DFT results

At the HSE06+D3(BJ) level, Nb<sub>2</sub>Mo<sub>3</sub>S<sub>7</sub>Se<sub>3</sub> (Cm) shows a N(E) within ~0.4 eV of E<sub>F</sub> of 0.164 states/eV per atom.
According to r²SCAN+SOC, a neutral arsenic-site vacancy (V<sub>As</sub>) (next to 6 Nb) in TaNb<sub>7</sub>As<sub>2</sub>P<sub>6</sub> (Cm) (32-atom host supercell) has a N(E) within ~0.4 eV of E<sub>F</sub> of 0.337 states/eV per atom.
According to HSE06, Pd substituting for Ir (14-fold site) in Zr3Ir4 (R-3) (1 in 16) has a N(E) within ~0.4 eV of E<sub>F</sub> of 0.430 states/eV per atom.
According to r²SCAN+rVV10, a neutral silver-site vacancy (V<sub>Ag</sub>) (9-fold site) in Mg<sub>6</sub>YAg<sub>4</sub> (P-6m2) (33-atom host supercell) has a N(E) within ~0.4 eV of E<sub>F</sub> of 0.404 states/eV per atom.
According to rVV10, As substituting for Se (site 3 of 5) in Mo3VSe7Te (Cm) (1 in 28) has a N(E) within ~0.4 eV of E<sub>F</sub> of 0.486 states/eV per atom.
According to SCAN+rVV10, LaPdSi<sub>2</sub> (Cmcm) has a N(E) within ~0.4 eV of E<sub>F</sub> of 0.369 states/eV per atom.
At the HSE06 level, a neutral niobium-site vacancy (V<sub>Nb</sub>) (next to 3 Al, 3 Co, 9 Fe and 1 Nb) in Nb<sub>3</sub>Fe<sub>7</sub>CoAl (P3m1) (36-atom host supercell) (remark: not the ground state) shows a N(E) within ~0.4 eV of E<sub>F</sub> of 0.511 states/eV per atom, an electron spin polarization in an energy window around E<sub>F</sub> of 13.27 %, a net spin magnetisation per cell of 56.77 μ_B and a largest on-site spin moment of 3.058 μ_B.
At the HSE06 level, Co2Ga3 (P-3m1) shows a N(E) within ~0.4 eV of E<sub>F</sub> of 0.557 states/eV per atom, a modulus of rigidity (Hill average) of 68.97 GPa, a Hill-averaged Young's modulus of 180.7 GPa, an elastic constant C<sub>11</sub> of 259.2 GPa, an elastic constant C<sub>12</sub> of 116.6 GPa and an elastic constant C<sub>13</sub> of 86.49 GPa.
At the r2SCAN level, quadruple perovskite Cu<sub>3</sub>AgV<sub>4</sub>O<sub>12</sub> shows a N(E) within ~0.4 eV of E<sub>F</sub> of 0.373 states/eV per atom.
At the r²SCAN-L level, HfTaSe (P4/nmm) shows a N(E) within ~0.4 eV of E<sub>F</sub> of 0.581 states/eV per atom.
At the r²SCAN-L level, Ti<sub>5</sub>GaSb<sub>2</sub> (I4/mcm) shows a N(E) within ~0.4 eV of E<sub>F</sub> of 0.890 states/eV per atom.
At the BLYP level, TaRu<sub>3</sub>B (Pm-3m) shows a N(E) within ~0.4 eV of E<sub>F</sub> of 0.326 states/eV per atom.
According to PBEsol, Y2VIrRh2 (C2/m) has a N(E) within ~0.4 eV of E<sub>F</sub> of 0.617 states/eV per atom and an excess enthalpy over a mechanical mixture of R-3m Y<sub>2</sub>VIr<sub>3</sub> and R-3m Y<sub>2</sub>VRh<sub>3</sub> of -4.512 meV/atom.
According to GFN1-xTB (tight binding), Se substituting for S in NbS (P-6m2) (12.5% Se) (remark: doubtful: the cells may differ in a second way, such as a distortion that only some of them made, so their differences needn't come from the stated change) has a N(E) within ~0.4 eV of E<sub>F</sub> of 1.699 states/eV per atom.
At the r²SCAN+rVV10 level, CoNi<sub>5</sub>S<sub>8</sub> (I-4m2) shows a N(E) within ~0.4 eV of E<sub>F</sub> of 0.528 states/eV per atom.
At the PBEsol level, a substitutional iron impurity at the aluminum site (Fe<sub>Al</sub>) (next to 8 Al and 4 W) in W<sub>4</sub>PtCuAl<sub>10</sub> (I4/mmm) (10% Fe doping) shows a N(E) within ~0.4 eV of E<sub>F</sub> of 0.581 states/eV per atom, an electron spin polarization in an energy window around E<sub>F</sub> of -5.02 %, a net spin magnetisation per cell of 3.382 μ_B and a largest on-site spin moment of 2.641 μ_B.